{"formula": "RbCoZrF7 (rubidium cobalt zirconium fluoride)", "sg": "Cmcm", "xc": "r2SCAN", "highest spin moment of any atom [Bohr magnetons]": 2.770}
{"formula": "intermetallic Fe5Pt2Ni4Ag", "sg": "Pmm2", "xc": "PBEsol", "DOS within ~0.4 eV of EF [states/eV per atom]": 0.861, "spin polarisation near the Fermi level [%]": -46.45, "highest spin moment of any atom [Bohr magnetons]": 2.798}
{"formula": "BiAlO3 (bismuth aluminum oxide)", "sg": "P6_3/mmc", "xc": "HSE06@PBE", "calculated Eg^dir [eV]": 2.822}
{"formula": "ZrNiGe (zirconium nickel germanide)", "sg": "F-43m", "case": "in the TiNiGe lattice", "xc": "MACE-MPA-0 (machine-learned potential)", "G_VRH [GPa]": 91.71, "Young's modulus (Voigt–Reuss–Hill average) [GPa]": 245.7, "elastic stiffness c11 [GPa]": 386.7, "elastic stiffness c12 [GPa]": 189.1, "elastic stiffness c44 [GPa]": 87.27}
{"formula": "SnGe2N4", "sg": "R3m", "xc": "PBE0@PBE", "calculated Eg^dir [eV]": 2.502}
{"formula": "Nb4VC5 (niobium vanadium carbide)", "sg": "R-3m", "case": "under an applied pressure of 6 GPa", "xc": "PET-MAD-S 1.6 (machine-learned potential)", "cell volume per atom [Å^3/atom]": 10.6}
{"formula": "SnSiO4", "sg": "P-421m", "case": "on the lattice of SnGeO4", "xc": "PBE", "minimum optical phonon frequency ω_min at the Γ point (imaginary modes negative) [1/cm]": -155.0}
{"formula": "Co7Si4", "sg": "P-6m2", "case": "spins ferromagnetic", "xc": "r2SCAN", "remark": "doubtful: it includes the strain energy of another functional's geometry", "ΔEf [eV/atom]": -0.24}
{"formula": "InAl", "sg": "Pm-3m", "xc": "PBE", "remark": "doubtful", "⟨vF⟩ [10⁵ m/s]": 14.13}
{"formula": "MgSnO2 (magnesium tin oxide)", "sg": "P4mm", "case": "under an applied pressure of 4 GPa", "xc": "r²SCAN+D3(BJ)", "conduction-band effective mass [m_e]": 1.17}
{"formula": "GeSc2Se2Te2", "sg": "I-4m2", "case": "-3.6% biaxial strain in (001), no Poisson relaxation", "xc": "LDA", "strain energy Es [meV per atom]": 38.92, "mean in-plane stress σ∥ (positive = tensile) [GPa]": -7.809}
{"formula": "intermetallic Zr3Ga2", "sg": "P4/mbm", "xc": "RPBE", "calculated electronic band gap [eV]": 0.00}
{"formula": "intermetallic BaInBi", "sg": "P6_3/mmc", "xc": "MACE-MPA-0 (machine-learned potential)", "minimum optical phonon frequency ω_min at the Γ point (imaginary modes negative) [1/cm]": -32.21}
{"formula": "Na2TiCl6 (sodium titanium chloride)", "sg": "Fm-3m", "xc": "PBE", "calculated electronic band gap [eV]": 2.00}
{"formula": "Co3RhAl4", "sg": "Im-3m", "case": "-0.75% biaxial strain in the (110) plane", "xc": "PET-OMAD-S (machine-learned potential)", "strain energy Es [meV per atom]": 1.616, "mean in-plane stress σ∥ (positive = tensile) [GPa]": -2.990}
{"formula": "In3As2Sb", "sg": "I-4m2", "xc": "MACE-MPA-0 (machine-learned potential)", "elastic stiffness c44 [GPa]": 27.45, "Voigt-Reuss-Hill Poisson ratio ν_VRH": 0.324, "empirical Vickers hardness estimate [GPa]": 2.825, "polycrystalline longitudinal sound velocity [km s⁻¹]": 3.667, "transverse acoustic velocity vT in polycrystalline form [km s⁻¹]": 1.869, "Debye temperature from elastic constants [K]": 196.7}
{"formula": "ZrSSe", "sg": "C2/m", "case": "uniaxially strained by +0.75% along [010]", "xc": "LDA", "calculated Eg^dir [eV]": 0.468}
{"formula": "intermetallic LaZnSn", "sg": "Ima2", "case": "uniaxially strained by -0.8% along [010]", "xc": "PBEsol", "cell length a [Å]": 4.683, "b lattice parameter [Å]": 7.961, "c-axis length [Å]": 8.059, "density [g cm⁻³]": 7.140, "mean nearest-neighbour (NN) spacing [Å]": 2.795, "shortest Zn nearest-neighbour distance [Å]": 2.532}
{"formula": "LaInO3", "sg": "P3m1", "xc": "PBEsol", "conduction-band effective mass [m_e]": 0.28}
{"formula": "CdZn3S3Se", "sg": "Pm", "case": "+1% equibiaxial strain in (001)", "xc": "Stillinger-Weber (force field)", "cell volume per atom [Å^3/atom]": 22.1}
{"formula": "RbTlO", "sg": "P4/nmm", "xc": "PBEsol", "remark": "doubtful", "conduction-band effective mass [m_e]": 0.67}
{"formula": "Sr4AuInN2 (strontium gold indium nitride)", "sg": "Amm2", "case": "uniaxially strained by +2.4% along [100]", "xc": "PBE", "DOS within ~0.2 eV of EF [states/eV per atom]": 0.264, "strain energy Es [meV per atom]": 3.100, "uniaxial stress (tension positive) [GPa]": 1.677}
{"formula": "VTe2 (vanadium telluride)", "case": "2D sheet", "xc": "WC", "spin polarisation near the Fermi level [%]": -21.84}
{"formula": "MgGeN2", "sg": "P-6m2", "xc": "PET-OMat-S (machine-learned potential)", "minimum optical phonon frequency ω_min at the Γ point (imaginary modes negative) [1/cm]": -81.58}